Formula & Symmetry & System & Method & Remark & Result \\
\hline
F-covered Ir(100) at a coverage of 3.4 F atoms/nm², starting from the clean surface & - & 1.18 nm² cell & r2SCAN+rVV10 & this method missed its lab check on level shifts & electronic work function 6.06 eV; work function change relative to the unmodified surface 0.33 eV \\
titanium & P6$_{3}$/mmc & isolated 0.23 nm thick (0001) slab, 1 atomic layer, 300 K, current along [11-20] & PBEsol on rescaled r2SCAN geometries & not checked against measurements & ballistic conductance per width G/W at -0.2 eV relative to the Fermi level 5.35 G₀/nm; ballistic conductance per width G/W at -0.1 eV relative to the Fermi level 5.50 G₀/nm; ballistic conductance per width G/W at +0.1 eV relative to the Fermi level 6.32 G₀/nm; ballistic conductance per width G/W at +0.2 eV relative to the Fermi level 6.87 G₀/nm \\
uncovered Mo(110) substrate & - & one impact of a neutral 25 eV Ne atom, incident along the normal, on a line that passes 0.87 Å from Mo at the top and 0.84 Å from Mo 2.1 Å below the top, slab at 0 K & r2SCAN molecular dynamics & one trajectory, not a mean & E$_{kin}$ of the remaining atoms at the final time step (299 fs) 2.82 eV; final ΔE$_{pot}$ (t = 299 fs) 4.77 eV; time-integrated power lost through damping to the surrounding solid at the end of the 299 fs trajectory 3.21 eV \\
vacuum-separated Hf$_{0.5}$Zr$_{0.5}$O$_{2}$ (001) slab containing 8 cation planes and constructed from the non-centrosymmetric orthorhombic structure (space group Pca2_1) & - & polar axis c, Hf and Zr in alternate planes, 1×2 cell, with 1 × (O²⁻ added on the positive face and O²⁻ taken off on the negative face) per 53 Å² cell & r2SCAN+rVV10 & not checked against measurements; rough, as the bare film leaves this phase & reaction energy per pair of charges placed on the surfaces, relative to the clean slab (negative if favourable) 2.793 eV \\
amorphous indium gallium oxide with an atomic In:Ga ratio of 2:1 & - & Ga atom (neighbours O at 1.85, 1.86 and 1.88 Å; H at 1.59 Å; nearest metal Ga at 3.04 Å; 1.59 Å from the defect) at an O vacancy with one H 2.7 Å away (charge 0; as H on metal; the missing O was bonded to 2 In and 2 Ga; the metals nearest to the vacant site are In at 1.9 Å, Ga at 2.1 Å, In at 2.2 Å, Ga at 2.5 Å and Ga at 3.6 Å) & LAK on r2SCAN geometries & not checked against measurements; a learned potential made the glass; the isotropic part lacks core polarization; this form is never the stable one in HSE06 & ⁶⁹Ga Fermi-contact hyperfine constant 56.6 MHz; ⁶⁹Ga hyperfine tensor eigenvalue closest to zero 48.1 MHz; gallium-69 principal hyperfine parameter A of intermediate magnitude 48.5 MHz; principal value of A(⁶⁹Ga) with the largest magnitude 73.3 MHz \\
amorphous In-Ga oxide (In:Ga = 3:1) & - & O atom (bonded to 4 In; 2.98 Å from the defect) at an O vacancy holding one H (charge +1; as H on metal; the missing O was bonded to 4 In; nearest metals In at 2.2 Å, In at 2.4 Å, In at 2.6 Å, In at 2.7 Å and Ga at 2.9 Å) & HSE06 on r2SCAN geometries & such values missed their lab check; a learned potential made the glass & C_Q (e²qQ/h) of ¹⁷O 2.61 MHz \\
O interstitial near the amorphous HfO$_{2}$/amorphous InGa$_{3}$Zn$_{2}$O$_{8}$ interface & - & 2.5 Å into the amorphous HfO2 from interface 1, bonded to 2 Hf + 1 O at charge +2, bonded to 3 Hf + 1 Zn at charge -2 & TASK & one site in one model; one charge is only metastable; the glass itself may hold the carrier; the defect moves or rebonds away from this site; the same calculation in HSE06 missed its lab check & E(+1/0) − E$_{V}$, with E$_{V}$ of amorphous InGa$_{3}$Zn$_{2}$O$_{8}$ 0.21 eV \\
amorphous In-Ga-Zn oxide (In:Ga:Zn = 3:2:1) & - & O atom (bonded to 3 In and 1 Ga; 2.34 Å from the defect) at interstitial H (charge -1; as H on metal; nearest metals In at 1.8 Å, In at 1.9 Å, In at 2.7 Å, In at 3.0 Å and Zn at 3.2 Å) & DFT (r2SCAN) & not checked against measurements; a learned potential made the glass; usually not the lowest form at this charge; without the cell's charged background, about 0.2 eV higher per unit of positive charge; with the core hole its sign may differ & O 1s BE shift (initial state only) vs. mean O BE of the defect-free film -0.31 eV; initial-state oxygen 1s core-electron binding energy minus that of the same atom without the defect -0.24 eV \\
tungsten disilicide & I4/mmm & isolated 1.14 nm thick (110) slab, 5 atomic layers, with 5.6 F atoms/nm² adsorbed in an ordered layer on the top face, 300 K, current along [1-10] & DFT (r2SCAN) & not checked against measurements; magnetic here, unlike the bulk, perhaps spuriously; functionals differ widely on its moments & ballistic conductance per width G/W at -0.2 eV relative to the Fermi level 4.69 G₀/nm; ballistic conductance per width G/W at -0.1 eV relative to the Fermi level 6.25 G₀/nm; ballistic conductance per width G/W at +0.1 eV relative to the Fermi level 5.19 G₀/nm; ballistic conductance per width G/W at +0.2 eV relative to the Fermi level 5.23 G₀/nm \\
breaking of the In-O bond in a cluster model of In$_{2}$O$_{3}$, In(OH)$_{2}$(H$_{2}$O)-OIn(OH)$_{2}$(H$_{2}$O), on reaction with NH$_{3}$ in the aqueous phase & - & 3 further explicit waters, etchant at 1 mol/L, a path on which the metal first binds the new group & PBE0-D3(BJ)/SMD//B3LYP-D4 & this method missed its lab check; includes the metal's uptake of water; the metal may hold too few waters; forms with a further bridge, which can be much lower, were left out & reactant-complex free energy at 25 °C, referenced to the free reactants -29.2 kJ mol⁻¹; free energy of the In–N bond-forming transition state TS1 relative to the isolated reactants at 25 °C -10.0 kJ mol⁻¹ \\
(Sr, Zr)-codoped w-GaN with Sr on 4.17% and Zr on 4.17% of cation sites & - & stress-free, one quasi-random Ga44Sr2Zr2N48 cell, lowest unconstrained path found for polarization reversal in 48 formula units & HSE06 on r2SCAN+rVV10 geometries & - & computed bandgap (at the transition state) 2.61 eV \\
aqueous conversion of [Co(C2H5O7P2)(H2O)3] (octahedral, quintet, ligand bound by 1 alcohol O and 2 phosphoryl O, protonated at phosphoryl O ×2) to [Co(C2H5O7P2)(H2O)4] (octahedral, quintet, ligand bound by 2 phosphoryl O, protonated at phosphoryl O ×2) & - & balanced by liquid water; ligand, in any protonation state: 1-hydroxyethane-1,1-diphosphonate & r2SCAN-D4/SMD//B3LYP-D4 with no outer waters & not checked against measurements; a ligand is largely a radical, so the oxidation state is only formal & standard Gibbs energy difference (products − reactants) at 25 °C 28.1 kJ mol⁻¹ \\